Calculated properties

When an O atom (bonded to 3 Ga; 3.98 Å from the defect) at interstitial H (charge -1; as H on metal; nearest metals Ga at 1.5 Å, Ga at 2.5 Å, In at 2.5 Å, Ga at 3.0 Å and Ga at 3.2 Å) in amorphous ternary oxide containing indium and gallium in a mole ratio of 1 to 5 is calculated with r²SCAN (remark: not checked against measurements; a learned potential made the glass; usually not the lowest form at this charge; includes a lasting rearrangement of the glass; without the cell's charged background, about 0.2 eV higher per unit of positive charge; with the core hole its sign may differ), the initial-state O 1s core-level binding energy shift relative to the O average in the defect-free film is 1.18 eV and the ΔE$_B$(O 1s, initial state) with respect to the same site in the defect-free cell is 0.05 eV.
We ran optB88-vdW//rev-vdW-DF2 on B-Nb2O5 [C2/c] (remark: not checked against measurements; has imaginary modes) and found that its formation enthalpy is -2.9 eV/atom. Measurements on Nb2O5 (phase not stated) find a formation enthalpy of -454 kcal/mol (298 K).
We ran r2SCAN+rVV10 on rescaled rev-vdW-DF2 geometries on a single Si dopant replacing a host atom 5.4 Å under the Cu(100) surface (remark: the same calculation in rev-vdW-DF2 missed its lab check on pure metals) and found that its E$_f$(Si_Cu) with respect to solid Si and Cu is -0.34 eV.
We ran HSE06-D3(BJ)//r2SCAN+rVV10 on the reaction SiH2Cl2(g) → SiHCl2* + H* (dissociative adsorption) at the two atoms of one dimer (bare Si and bare Si) on otherwise H-covered Si(001)-2×1 (2.36 nm² cell) (remark: not checked against measurements) and found that its energy of adsorption before reaction, with negative values for bound states is -0.49 eV and its E(product) − E(separated reactants) is -2.62 eV.
When the reaction Ge-H* + InMe3 → Ge-InMe2* + CH4 (ligand exchange on a hydrogen-ended surface) on H-covered Ge(100)-(2×1) at 1 ML (one H per dimer atom) (A = 1.28 nm² per surface cell) is calculated with transition-state theory on rev-vdW-DF2//r2SCAN+rVV10 (remark: not checked against measurements), the log10 of the rate in s⁻¹ per unoccupied site for gas-phase reactant at 1 Torr crossing the barrier at 100 °C is -4.7, the log10 of the rate in s⁻¹ per unoccupied site for gas-phase reactant at 1 Torr crossing the barrier at 200 °C is -3.7, the log10 of the rate in s⁻¹ per unoccupied site for gas-phase reactant at 1 Torr crossing the barrier at 300 °C is -3.0, the log10 of the rate in s⁻¹ per unoccupied site for gas-phase reactant at 1 Torr crossing the barrier at 400 °C is -2.5, the log10(k/s⁻¹) from the adsorbed state at 100 °C is 2.3 and the log10(k/s⁻¹) from the adsorbed state at 200 °C is 4.4.
We ran r2SCAN+rVV10 on a free-standing (100) slab of antipolar orthorhombic (Pbca) Hf$_{0.5}$Zr$_{0.5}$O$_2$ with 5 cation layers (indices defined for lattice constants 10.0, 5.2, 5.1 Å, hafnium and zirconium occupying alternate planes, nothing adsorbed) (remark: not checked against measurements) and found that its mean M–(μ_2-O) bond distance on the face with the lower vacuum energy level is 1.98 Å, its average QTAIM atomic charge of O coordinated to 2 cations at the surface with the lower vacuum level is -1.23 e, its mean M–(μ_4-O) bond distance on the face with the lower vacuum energy level is 2.22 Å and its average QTAIM atomic charge of O coordinated to 4 cations at the surface with the lower vacuum level is -1.37 e.
We ran r2SCAN on r2SCAN+rVV10 geometries on a Cl atom (bonded to 3 Mo of the surface) of reacted SiCl4 (split into Cl3Si (on O) and Cl (on Mo)) on half-monolayer (2×1) phase of O in triply coordinated sites on Mo(110) (coverage 0.89 × 10¹⁴ cm⁻²) (remark: other products may be lower) and found that its Bader charge on Cl in the ground state is -0.55 e, its net Bader charge of the core-ionized chlorine atom, core-hole charge included is -0.04 e and its extra electrons in the adsorbate's Bader volumes with the core hole relative to the ground state (overestimate of charge transfer) is 0.50.
We ran r²SCAN on nickel monoaluminide [Pm-3m] (under uniaxial strain perpendicular to (100), in-plane lattice parameters fixed) (remark: run without spin, though a magnetic state lies lower at the highest stress) and found that its true stress at 18% tensile strain is 23.4 GPa.
When the N-Ge pair ($\mathrm{N_{i}}$–$\mathrm{Ge_{Al}}$) in wurtzite aluminum nitride [P6$_3$mc] (net charge 0 e) is calculated with r²SCAN (remark: such values missed their lab check), the initial-state N 1s core-level binding energy shift relative to the pristine crystal for an atom 0.9 Å from the defect center is 0.88 eV, the initial-state N 1s core-level binding energy shift relative to the pristine crystal for an atom 2.0 Å from the defect center is 0.41 eV, the initial-state N 1s core-level binding energy shift relative to the pristine crystal for an atom 2.1 Å from the defect center is 0.21 eV, the initial-state chemical shift of the N 1s binding energy with respect to the defect-free host, averaged over 2 atoms located 2.3 Å from the center of the defect is 0.97 eV, the initial-state chemical shift of the N 1s binding energy with respect to the defect-free host, averaged over 2 atoms located 3.2 Å from the center of the defect is -0.38 eV and the initial-state chemical shift of the N 1s binding energy with respect to the defect-free host, averaged over 2 atoms located 4.4 Å from the center of the defect is -0.35 eV.
We ran ωB97M-V/SMD//B3LYP-D4 with no outer waters on the aqueous conversion of [In(C7H5O3)(OH)(H2O)4]⁺ (octahedral, singlet, ligand bound by 1 carboxyl O, protonated at phenolic O) to [In(C7H4O3)(H2O)4]⁺ (octahedral, singlet, ligand bound by 1 carboxyl O and 1 phenolic O) (balanced by liquid water; ligand, in any protonation state: salicylate) (remark: not checked against measurements) and found that its standard-state Gibbs free energy change (25 °C) is 1.2 kJ/mol.
We ran transition-state theory on HSE06-D3(BJ)//r2SCAN+rVV10 on tetrakis(dimethylamido)hafnium adsorbed on a full inhibitor layer of acetylacetone (enol) (bound by Hacac + OH* → C5H7O2* + H2O; 3.1 per nm²) on amorphous Ta$_2$O$_5$ film surface with an areal OH density of 4.7/nm² (surface cell area 1.27 nm², p = 10 Pa) (remark: not checked against measurements; one patch of a glass that a learned potential made; the slab has a lower form; with estimated vibrations) and found that its log10 of the equilibrium site occupancy (fraction of sites) by the intact molecule at 250 °C, neglecting reactions is -7.5.
When a surface Hf atom (bonded to 6 O and H; 1.6 Å below the adsorbate-free surface's top heavy atom; one of 2 alike) beside intact adsorbed SiH4 on surface-hydroxylated m-HfO$_2$(-111) (2.3 OH_t and 2.3 OH_br per nm²) (coverage 0.76 × 10¹⁴ cm⁻²) is calculated with HSE06 ΔSCF on r2SCAN+rVV10 geometries (remark: its lab check passed, but had no case like this; less sure for a transition metal in a compound), the Hf 4f7/2 core-level shift with respect to the substrate line is 0.07 eV.
When zinc blende Al0.75Sc0.25N with B on 2.08% of the cation sites (stress-free, one quasi-random Al35Sc12BN48 cell) is calculated with HSE06 on r2SCAN+rVV10 geometries (remark: this method missed its lab check), the calculated electronic band gap (counting any defect levels) is 4.0 eV.
We ran r2SCAN+rVV10 on a single Mo adatom on W(110) with Ga in a quarter of its top layer (remark: this method missed its lab check on metal adatoms; the added element's arrangement is assumed) and found that its E$_b$ of the adatom relative to the free atom (negative = bound) is -4.715 eV.
We ran r2SCAN+rVV10 on rescaled rev-vdW-DF2 geometries on the Al-terminated θ-CuAl$_2$(001) slab with one Ge-for-Al substitution in its top atomic layer (remark: the same calculation in rev-vdW-DF2 missed its lab check on pure metals; reference state: not fully relaxed; reference state: run without spin, though it may be magnetic) and found that its energy change on moving the impurity to this site from an equivalent site 4.7 Å below the surface is -0.48 eV.
We ran HSE06-D3(BJ)//r2SCAN+rVV10 on the reaction O-H* + SiMe3(NC4H8) → O-SiMe3* + pyrrolidine (first ligand exchange) on amorphous SiO2 with 4.1 OH per nm² (1.45 nm² cell) (remark: not checked against measurements; one patch of a glass that a learned potential made) and found that its energy of adsorption before reaction, with negative values for bound states is -1.27 eV, its reaction energy from separated reactants to separated products is -1.02 eV, its reaction energy from separated reactants to adsorbed products, before desorption is -1.97 eV and its ΔE$_{des}$ of the gaseous product is 0.95 eV.